We ran LAK on r2SCAN geometries on a Ga atom (bonded to 4 O; to 5 O without the defect; 3.24 Å from the defect) at an O vacancy (charge 0; the missing O was bonded to 1 In, 1 Ga and 1 Zn; nearest metals Zn at 1.3 Å, Ga at 2.0 Å, In at 2.4 Å, Ga at 3.2 Å and Ga at 3.5 Å) in amorphous InGaZnO4 quenched at 270 K/ps (remark: such values missed their lab check; a learned potential made the glass) and found that its C_Q (e²qQ/h) of ⁷¹Ga is 16.7 MHz. We ran r2SCAN on a Ga atom (bonded to 4 O; 3.51 Å from the defect) at an O vacancy holding two H (charge +2; as one H on metal and a hydroxyl; the missing O was bonded to 3 Ga; nearest metals Ga at 1.8 Å, Ga at 1.8 Å, Ga at 2.6 Å, Ga at 3.1 Å and Ga at 3.5 Å) in Ga2O3 (amorphous) (remark: such values missed their lab check; a learned potential made the glass) and found that its C_Q (e²qQ/h) of ⁷¹Ga is 15.9 MHz and its electric field gradient asymmetry parameter is 0.66. We ran r2SCAN with semicore states on a Ga atom (bonded to 4 O at 1.85 to 1.87 Å) in amorphous oxide of In and Ga in the atomic ratio 1:5 (defect-free, melt-quenched sample 1) (remark: such values missed their lab check; a learned potential made the glass) and found that its C_Q (e²qQ/h) of ⁷¹Ga is -13.3 MHz. We ran r2SCAN with semicore states on a Ga atom (bonded to 4 O at 1.83 to 1.89 Å) in amorphous In-Ga-Zn-O (In:Ga:Zn = 2:1:1) (defect-free, melt-quenched sample 5) (remark: such values missed their lab check; a learned potential made the glass) and found that its C_Q (e²qQ/h) of ⁷¹Ga is -18.5 MHz. We ran r2SCAN on a Ga atom (bonded to 4 O; 3.86 Å from the defect) at interstitial H (charge -1; as H on metal; nearest metals Zn at 1.6 Å, Zn at 1.9 Å, Zn at 2.6 Å, Zn at 2.8 Å and Zn at 2.9 Å) in amorphous In-Ga-Zn oxide (In:Ga:Zn = 1:1:4) (remark: such values missed their lab check; a learned potential made the glass; usually not the lowest form at this charge; includes a lasting rearrangement of the glass) and found that its C_Q (e²qQ/h) of ⁷¹Ga is -21.6 MHz and its electric field gradient asymmetry parameter is 0.50. When a Ga atom (neighbours O at 1.84, 1.85 and 1.85 Å; H at 1.54 Å; nearest metal Zn at 2.90 Å; 1.54 Å from the defect) at an O vacancy holding one H (charge -1; as H on metal; the missing O was bonded to 1 In and 2 Ga; nearest metals Ga at 1.5 Å, In at 1.6 Å, Ga at 2.3 Å, Ga at 3.3 Å and Zn at 3.6 Å) in amorphous In-Ga-Zn-O (In:Ga:Zn = 1:4:1) is calculated with HSE06 on r2SCAN geometries (remark: such values missed their lab check; a learned potential made the glass; metals trap two of the electrons, and in HSE06 such forms are almost never as stable as charge +1), the C_Q (e²qQ/h) of ⁷¹Ga is 24.2 MHz and the electric field gradient asymmetry parameter is 0.88. We ran r2SCAN on a Ga atom (bonded to 4 O; 2.77 Å from the defect) at an O vacancy holding two H (charge +2; as one H on metal and a hydroxyl; the missing O was bonded to 3 In; nearest metals In at 2.0 Å, In at 2.2 Å, In at 2.2 Å, Ga at 3.0 Å and Zn at 3.1 Å) in amorphous In-Ga-Zn-O (In:Ga:Zn = 4:2:3) (remark: such values missed their lab check; a learned potential made the glass) and found that its C_Q (e²qQ/h) of ⁷¹Ga is 12.7 MHz and its electric field gradient asymmetry parameter is 0.69. We ran LAK on r2SCAN geometries on a Ga atom (bonded to 5 O; to 4 O without the defect; 3.54 Å from the defect) at an O vacancy (charge +2; the missing O was bonded to 2 In and 2 Ga; nearest metals In at 2.2 Å, Ga at 2.2 Å, Ga at 2.3 Å, In at 2.4 Å and In at 3.0 Å) in amorphous In-Ga-Zn-O (In:Ga:Zn = 3:2:1) (remark: such values missed their lab check; a learned potential made the glass; includes a lasting rearrangement of the glass) and found that its C_Q (e²qQ/h) of ⁷¹Ga is -20.8 MHz. We ran LAK on r2SCAN geometries on a Ga atom (bonded to 4 O; 3.32 Å from the defect) at an O vacancy holding one H (charge +1; as H on metal; the missing O was bonded to 2 Ga and 1 Zn; nearest metals Ga at 1.7 Å, Zn at 1.9 Å, Ga at 2.1 Å, Ga at 2.9 Å and In at 3.5 Å) in amorphous In-Ga-Zn-O (In:Ga:Zn = 1:3:2) (remark: such values missed their lab check; a learned potential made the glass) and found that its C_Q (e²qQ/h) of ⁷¹Ga is 16.9 MHz. When a Ga atom (bonded to 4 O at 1.80 to 1.89 Å) (the lower in coupling of 2 such) in amorphous In-Ga-Zn-O (In:Ga:Zn = 2:2:1) (defect-free, melt-quenched sample 4) is calculated with r2SCAN (remark: such values missed their lab check; a learned potential made the glass), the C_Q (e²qQ/h) of ⁷¹Ga is -17.1 MHz and the electric field gradient asymmetry parameter is 0.57. When a Ga atom (bonded to 4 O; 3.63 Å from the defect) at an O vacancy (charge +2; the missing O was bonded to 2 In and 1 Ga; nearest metals Ga at 2.0 Å, In at 2.0 Å, In at 2.9 Å, In at 3.4 Å and Ga at 3.5 Å) in amorphous In-Ga-Zn-O (In:Ga:Zn = 1:2:1) is calculated with LAK on r2SCAN geometries (remark: such values missed their lab check; a learned potential made the glass; includes a lasting rearrangement of the glass), the C_Q (e²qQ/h) of ⁷¹Ga is 13.7 MHz. We ran r2SCAN on a Ga atom (bonded to 4 O at 1.83 to 1.93 Å) in amorphous In-Ga-Zn-O (In:Ga:Zn = 2:3:1) (defect-free, melt-quenched sample 1) (remark: such values missed their lab check; a learned potential made the glass) and found that its C_Q (e²qQ/h) of ⁷¹Ga is 19.2 MHz and its electric field gradient asymmetry parameter is 0.17. When a Ga atom (bonded to 4 O; 2.55 Å from the defect) at interstitial H (charge -1; as a hydroxyl; nearest metals In at 2.4 Å, In at 2.5 Å, Ga at 2.6 Å, Zn at 2.7 Å and Zn at 2.8 Å) in amorphous In-Ga-Zn oxide (In:Ga:Zn = 3:1:2) is calculated with r2SCAN (remark: such values missed their lab check; a learned potential made the glass; metals trap two of the electrons, and in HSE06 such forms are almost never as stable as charge +1), the C_Q (e²qQ/h) of ⁷¹Ga is -12.4 MHz and the electric field gradient asymmetry parameter is 0.42. We ran r2SCAN on a Ga atom (bonded to 4 O at 1.79 to 1.93 Å) in amorphous oxide of Ga and Zn in the atomic ratio 1:2 (defect-free, melt-quenched sample 2) (remark: such values missed their lab check; a learned potential made the glass) and found that its C_Q (e²qQ/h) of ⁷¹Ga is -20.6 MHz and its electric field gradient asymmetry parameter is 0.80. We ran r2SCAN on a Ga atom (bonded to 4 O at 1.80 to 1.86 Å) in amorphous In-Ga-Zn oxide (In:Ga:Zn = 2:1:3) (defect-free, quenched sample 1) (remark: such values missed their lab check; a learned potential made the glass) and found that its C_Q (e²qQ/h) of ⁷¹Ga is -10.8 MHz and its electric field gradient asymmetry parameter is 0.59. When a Ga atom (bonded to 4 O at 1.82 to 1.93 Å) in amorphous oxide of In and Ga in the atomic ratio 3:1 (defect-free, melt-quenched sample 3) is calculated with r2SCAN with semicore states (remark: such values missed their lab check; a learned potential made the glass; the sign means little, as η is near 1), the C_Q (e²qQ/h) of ⁷¹Ga is 18.2 MHz. When a Ga atom (bonded to 4 O; 2.82 Å from the defect) at interstitial H (charge -1; as H on metal; nearest metals Zn at 1.6 Å, Zn at 1.9 Å, Zn at 2.6 Å, Ga at 2.8 Å and Zn at 3.2 Å) in amorphous In-Ga-Zn-O (In:Ga:Zn = 1:1:2) is calculated with HSE06 on r2SCAN geometries (remark: such values missed their lab check; a learned potential made the glass; usually not the lowest form at this charge), the C_Q (e²qQ/h) of ⁷¹Ga is 17.6 MHz. We ran LAK on r2SCAN geometries on a Ga atom (bonded to 5 O; to 4 O without the defect; 2.50 Å from the defect) at interstitial H (charge -1; as a hydroxyl; nearest metals Ga at 2.4 Å, Ga at 2.4 Å, Ga at 2.5 Å, Ga at 2.5 Å and Ga at 2.6 Å) in amorphous oxide of Ga and Zn in the atomic ratio 2:1 (remark: such values missed their lab check; a learned potential made the glass; metals trap two of the electrons, and in HSE06 such forms are almost never as stable as charge +1) and found that its C_Q (e²qQ/h) of ⁷¹Ga is 19.8 MHz. We ran LAK on r2SCAN geometries on a Ga atom (bonded to 5 O; to 4 O without the defect; 3.44 Å from the defect) at an O vacancy holding one H (charge +1; as H on metal; the missing O was bonded to 2 In and 2 Ga; nearest metals Ga at 1.8 Å, Ga at 2.2 Å, In at 2.3 Å, In at 2.7 Å and Ga at 3.5 Å) in amorphous oxide of In and Ga in the atomic ratio 1:2 (remark: such values missed their lab check; a learned potential made the glass; includes a lasting rearrangement of the glass) and found that its C_Q (e²qQ/h) of ⁷¹Ga is -18.7 MHz.